Formula, Space group, Theory, Result
V₂NaF₆, P4₂/mnm, DFT-r2SCAN, energy above the convex hull of competing phases -23 meV atom⁻¹; DOS(EF) 0.32 per eV per atom
CdPt₂CaNa, Pmmn, DFT-r2SCAN, energy above the convex hull of competing phases 24 meV atom⁻¹
NaMnF3, P1, DFT-r2SCAN, energy above the convex hull of competing phases 24 meV atom⁻¹
VW4S8Cl2, P3m1, r2SCAN+rVV10, energy above the convex hull of competing phases 70 meV atom⁻¹; cohesive energy Ec 5.40 eV/atom
TbTl₄Te₅, R3̄m, r2SCAN+rVV10, energy above the convex hull of competing phases 59 meV atom⁻¹; DOS(EF) 0.41 per eV per atom
Ta₆C₃S, R3̄m, r2SCAN+rVV10, energy above the convex hull of competing phases 26 meV atom⁻¹; DOS(EF) 0.28 per eV per atom
H₃Cl₃O₂, Cm, rev-vdW-DF2, energy above the convex hull of competing phases 97 meV atom⁻¹
RbLuMg2Se4, R-3m, r2SCAN+rVV10, energy above the convex hull of competing phases 40 meV atom⁻¹
Ni₆MnGeTe, Cmcm, r2SCAN+rVV10, energy above the convex hull of competing phases 27 meV atom⁻¹; DOS(EF) 0.38 per eV per atom
ZnRh₃LaSi, P6̄m2, DFT-r2SCAN, energy above the convex hull of competing phases 10 meV atom⁻¹; DOS(EF) 0.53 per eV per atom
Co₃NiZnO₈, R3m, r2SCAN+U, energy above the convex hull of competing phases 87 meV atom⁻¹
SbAs₇, P1, r2SCAN+rVV10, energy above the convex hull of competing phases 47 meV atom⁻¹
MoFeMn₂O₆, P1, r2SCAN+U, energy above the convex hull of competing phases 72 meV atom⁻¹
BeZr₆Sb₂, P6̄2m, DFT-r2SCAN, energy above the convex hull of competing phases -62 meV atom⁻¹; DOS(EF) 0.42 per eV per atom
PdTl₂Br₅Cl, Cm, r2SCAN+rVV10, energy above the convex hull of competing phases 24 meV atom⁻¹; cohesive energy Ec 2.65 eV/atom
VZnSiO₄, Cmcm, r2SCAN+U, energy above the convex hull of competing phases 61 meV atom⁻¹